DFT results

When zinc-blende CdSe in F-43m (temperature: 150) is calculated with Boltzmann equation in r2SCAN+rVV10, the average lattice thermal conductivity at 150 K from the Boltzmann transport equation with r2SCAN is 18.66 W m-1 K-1, the lowest directional κL at 150 K (r2SCAN, phonon BTE) is 18.66 W m-1 K-1, the anisotropy factor κ_lat(max)/κ_lat(min) at T = 150 K from the BTE with the r2SCAN meta-GGA is 1.00 and the r2SCAN BTE mode-averaged phonon linewidth normalized by frequency at 150 K is 1.06 %.